DFT results

We ran WC on the (10-10) surface of trigonal Ti6N2O (P-31m, #162) (17.8 Å film) and found that its density of states within about 0.2 eV of the Fermi level is 0.810 states/eV per atom. We ran r2SCAN meta-GGA on the (110) surface of tetragonal Ca4Mg (I4/m, #87) (13.6 Å film) and found that its density of states within about 0.2 eV of the Fermi level is 1.289 states/eV per atom. We ran HSE06 hybrid DFT on the (110) surface of tetragonal HfZr2Zn3 (P4/mmm, #123) (7.0 Å film) and found that its density of states within about 0.2 eV of the Fermi level is 0.735 states/eV per atom. We ran HSE06 hybrid DFT on tetragonal CoPdP (P4/nmm, #129) and found that its density of states within about 0.2 eV of the Fermi level is 0.171 states/eV per atom.